monoclinic Be4Te3S (No. 6) was studied in rVV10, where its bulk modulus equals 31 GPa.